We ran HSE06 ΔSCF on r²SCAN+rVV10 geometries on a Ga atom (bonded to 3 N, and to O of the surface) of intact adsorbed Ga(NMe2)3 on hydroxylated α-Al2O3(0001), with 15.3 bridging OH per nm² (coverage 0.73 per nm²) (remark: its lab check passed, but had no case like this; its calibration, in a metal, may not carry over) and found that its Ga 2p3/2 binding energy (referenced to the vacuum level of the adsorbate-free surface, calibrated to one measured line) is 1121.62 eV. We ran HISS on vanadium substituting for boron in c-BAs (net spin 2 μB at charge 0 and 3 μB at charge -1, in a metastable form at charge -1) (remark: such values missed their lab check) and found that its E(q = 0, R_eq of q = -1) − E(q = 0, R_eq of q = 0) is 0.23 eV, its Huang–Rhys factor S for relaxation in charge state 0 from the geometry of charge state -1 is 15, its effective phonon frequency ħΩ for charge state 0 in the 0/-1 configuration coordinate diagram is 15 meV, its E(q = -1, R_eq of q = 0) − E(q = -1, R_eq of q = -1) is 0.20 eV, its Huang–Rhys factor S for relaxation in charge state -1 from the geometry of charge state 0 is 14 and its effective phonon frequency ħΩ for charge state -1 in the 0/-1 configuration coordinate diagram is 14 meV. When yttrium-doped wurtzite ZnO (12.5% of the cation sites) with 6.25% compensating cation vacancies (stress-free, one quasi-random Zn39Y6O48 cell) is calculated with r²SCAN+rVV10, the Q_Bader(Zn), mean is 1.28 e, the Q_Bader(Y), mean is 2.19 e and the Q_Bader(O), mean is -1.31 e. We ran HSE06 hybrid DFT on a gallium monovacancy complexed with fluorine substituting for oxygen (V(Ga)–F(O)) in monoclinic Ga2O3 (on the Ga site with 4 O neighbours at a mean 1.84 Å and the O site with 3 Ga neighbours at a mean 1.91 Å, net spin 2 μB at charge 0 and 1 μB at charge -1) (remark: such energies were too low in their lab check) and found that its vertical photoluminescence energy for electron capture at charge 0 is 1.50 eV and its E_abs for electron photoemission to the conduction band from q = -1 (vertical) is 4.03 eV. When the formation of 2 H* from surface-bound H2 on the (321) facet of Mo with an adlayer of 2.4 acetylacetonate ligands per nm² (1.67 nm² cell, acac: acetylacetonate) is calculated with RPBE//rev-vdW-DF2, the reverse barrier height, E_b,rev, from products at infinite separation on the surface is 1.19 eV and the apparent activation energy relative to the gas-phase reactant is -0.05 eV. We ran r2SCAN meta-GGA on cleavage on the (101) plane of ZrSi2 (Cmcm) (C49 structure, axes c < a < b, a cut that shares one atomic plane's atoms between the two sides, with Si outermost on one side and Zr and Si on the other) (remark: not checked against measurements; this cut was chosen for its relaxed work, and a flat one may break fewer bonds) and found that its unrelaxed work of separation (both surfaces combined) is 3.91 J m⁻², its theoretical cohesive strength for rigid-block separation is 25.5 GPa, its crack opening at the maximum of the traction–separation curve is 0.56 Å and its rigid W_sep per broken bond is 0.67 eV. We ran r²SCAN on r²SCAN+rVV10 geometries on a surface Hf atom (bonded to 6 O, and to O of the adsorbate; 1.0 Å below the adsorbate-free surface's top heavy atom) beside the adsorbed product of the step O-Hf(NMe2)3* + H2O → O-Hf(NMe2)2(OH)* + HNMe2 (earlier: Hf(NMe2)4 binds at O-H and loses NMe2 as HNMe2) on hydroxylated m-HfO2(001) slab with 7.6 bridge-bonded OH per nm² of surface (coverage 0.95 per nm²) (remark: the product may have lower forms) and found that its Hf Bader charge (ground state) is 2.66 e and its QTAIM charge of Hf in the presence of the core hole, including the hole's charge is 2.81 e. When the reaction AlCl* + H* → Al* + HCl* on Al-terminated D023-ZrAl3(110) is calculated with optB88-vdW//rev-vdW-DF2 (remark: the same calculation in rev-vdW-DF2 missed its lab check; only an estimate, as no saddle converged), the reaction barrier referenced to the separately adsorbed reactants is 1.93 eV. We ran DD-PBE0 on HSE06 geometries on a silicon monovacancy complexed with tin substituting for germanium (V(Si)–Sn(Ge)) in zinc-blende Si0.5Ge0.5 (an ordered alloy, charge +1, spin 1/2, about Cs symmetry, nucleus: Ge with 3 Si at 2.40 to 2.44 Å, 3.86 Å from the atom with the most spin, mean of 2 alike) (remark: sensitive to the k-mesh; rough, as it's sensitive to the k-mesh; the isotropic part lacks core polarization) and found that its isotropic ⁷³Ge hyperfine constant is -17.8 MHz and its anisotropic ⁷³Ge hyperfine coupling constant b (A∥ = a + 2b) is -3.05 MHz. We ran RPBE on a single titanium adatom on copper (100) subjected to 3% in-plane biaxial compression (remark: not checked against measurements) and found that its minimum activation energy for surface diffusion by hopping is 0.405 eV. When nitrogen in an interstitial position (N(i)) in WC (tungsten carbide) (P-6m2, No. 187) (most stable site, N takes a site of C and pushes that atom out, N next to 1 C, host C displaced off the lattice sites) is calculated with r2SCAN meta-GGA, the N vibrational energy ħω (lowest of three modes, frozen host lattice) is 88 meV, the second-lowest of the three local vibrational mode energies of N (host atoms fixed) is 88 meV and the highest vibrational mode energy ħω of N (host atoms fixed) is 155 meV. When tantalum substituting for aluminum (Ta(Al)) in wurtzite AlN (net spin 2 μB at charge 0 and 3 μB at charge -1) is calculated with HSE06 + one-dimensional multiphonon theory (remark: the carrier changes its orbital on the way; such values missed their lab check badly, and real capture can be far faster), the direct MPE electron capture cross section at room temperature (initial charge 0) is 1.2e-15 cm², the direct MPE electron capture cross section at 150 K (initial charge 0) is 6.8e-16 cm², the direct MPE electron capture cross section at 450 K (initial charge 0) is 1.6e-15 cm², the C_n (300 K, direct multiphonon capture, defect charge q = 0 before capture) is 2.5e-08 cm³/s and the local Arrhenius activation energy of the electron-capture cross-section σ_n at about 300 K, trap charge 0 before capture is 0.02 eV. We ran HSE06 hybrid DFT on Cl on O's site next to N on O's site in monoclinic ZrO2 (P21/c) (charge -1, spin 1/2, on the O site with 4 Zr at a mean 2.21 Å and the O site with 3 Zr at a mean 2.09 Å, about C1 symmetry, nucleus: Zr with 6 O at 2.10 to 2.28 Å and 1 Cl at 2.42 Å, with the most spin) (remark: hardly checked against measurements for such a metal; much of the isotropic part may be the PAW potential's error; the isotropic part is numerically unsure by about 3 MHz; the orbital term is left out, and may be large; the isotropic part lacks core polarization) and found that its isotropic component of the ⁹¹Zr hyperfine tensor is 61.6 MHz. We ran DFT-LDA on tin-doped ZrO2 in the polar Pca2_1 phase, Sn on 6.25% of cation sites (clamped to the polar phase's (111) plane at +2% biaxial strain, in its own lowest orientation, one quasi-random Zr30Sn2O64 cell) (remark: not checked against measurements) and found that its shortest pseudocubic lattice parameter is 5.050 Å, its intermediate pseudocubic lattice parameter is 5.061 Å and its maximum pseudocubic lattice parameter is 5.270 Å. We ran r²SCAN+rVV10 on the reaction Si-CH3 + H2S → Si-SH + CH4 of one molecule with one Si-CH3 bond in organosilicate glass (SiCOH) with CH3/Si = 1/3 (Si30C10O55H30 model) (at one 1.84 Å bond picked as typical, with the attacked Si bonded to 3 O and 1 C, and the leaving C to 3 H and 1 Si at angles of 107°, 113° and 114° to the bond, in the product) (remark: the glass is a bond-switching model) and found that its distance between the attacked Si and the S of the molecule is 2.11 Å. When an O atom (bonded to 2 Ga and 1 Zn; to 2 Ga and 2 Zn without the defect; 3.59 Å from the defect) at an O vacancy holding two H (charge 0; as two H on metals; the missing O was bonded to 2 Ga and 2 Zn; nearest metals Zn at 1.7 Å, Ga at 2.0 Å, Ga at 2.2 Å, Zn at 2.4 Å and Zn at 3.5 Å) in amorphous Ga-Zn oxide (Ga:Zn = 2:1) is calculated with HSE06 on r²SCAN geometries (remark: such values missed their lab check; a learned potential made the glass), the ¹⁷O NMR quadrupolar coupling parameter C_Q is 5.53 MHz. We ran rev-vdW-DF2//r²SCAN+rVV10 on the etch step (*Ge)2(*GeBr)GeBr + HF(g) → (*Ge)2(*GeBr)GeF + HBr(g) (HF replacing Br) on Br-Ge(100) surface (2×1, 1 Br on each dimer atom) (1.28 nm² cell) (remark: not checked against measurements) and found that its energy change on adsorption of the intact reactant (negative if bound) is -0.22 eV, its reaction energy from separated reactants to separated products is 0.55 eV, its reaction energy from separated reactants to adsorbed products is 0.31 eV and its energy required to desorb the volatile reaction product is 0.24 eV. We ran PBEsol on HSE06 geometries on a gallium monovacancy complexed with indium substituting for gallium (V(Ga)–In(Ga)) in wurtzite GaN (P6_3mc, No. 186) (charge -1, spin 1, about Cs symmetry, nucleus: Ga with 4 N at 1.92 to 1.96 Å, 1.92 Å from the atom with the most spin, mean of 2 alike) (remark: the isotropic part lacks core polarization) and found that its isotropic hf interaction constant a of ⁶⁹Ga is -41.4 MHz and its Ga-69 dipolar hyperfine constant A_dip (A∥ = A_iso + 2A_dip) is 0.59 MHz. We ran r2SCAN meta-GGA on lanthanum substituting for silicon (La(Si)) in Ni2Si (nickel silicide) (Pnma, No. 62) and found that its QTAIM atomic charge q(La) is 1.02 e, its La site moment, m(La) is 0 μ_B, its V_rel is 20.0 Å³, its nearest La–Ni separation is 2.50 Å and its nearest La–Si separation is 3.16 Å. When dissociation of adsorbed cyclo[CCCH2CH2CCCH2CH2] into cyclo[CCCH2CH2CCCH2CH]* and H* on Ir(100) is calculated with r²SCAN+rVV10//rev-vdW-DF2 (remark: the same calculation in rev-vdW-DF2 missed its lab check), the transition-state energy relative to the adsorbed reactant is 0.66 eV. We ran ωB97M-V/C-PCM//B3LYP-D4 on the Si-Si bond oxidation of SiF3-Si(GeH3)3 (SiGe cluster model) by peracetic acid in aqueous solution (3 further explicit waters, etchant at 1 mol/L, an alternative to the lowest path found, multistep oxidation) (remark: this method missed its lab check) and found that its overall free-energy barrier ΔG‡ (25 °C, largest climb from the reactants or any earlier minimum) is 64.4 kJ/mol. When the dissociation of adsorbed SiHF3 into adsorbed SiHF2 and F on Pt(111) is calculated with RPBE//rev-vdW-DF2 (remark: not checked against measurements), the energy change of the surface reaction, each species adsorbed on its own is 1.36 eV. We ran DD-r²SCAN + one-dimensional multiphonon theory with HSE06 coupling on bismuth substituting for yttrium (Bi(Y)) in cubic Y2O3 (Ia-3, No. 206) (on the Y site with 6 O neighbours at a mean 2.28 Å, net spin 0 μB at charge +2 and 1 μB at charge +1) (remark: one charge is never the lowest (negative U); from an extrapolated curve; other routes probably dominate; such values missed their lab check badly, and real capture can be far faster) and found that its direct MPE electron capture cross section at room temperature (initial charge +2) is 3.6e-23 cm². We ran ωB97M-V//r²SCAN+rVV10 on SiMe3Cl adsorbed on bare β-Si3N4(10-10) (coverage 0.76 per nm², reacted: split into SiC3H9 (on N) and Cl (on Si), 1 Si-Cl bond opened) (remark: not checked against measurements; other products may be lower) and found that its E_ads for reactive adsorption from the gas phase (negative if exothermic) is -4.12 eV.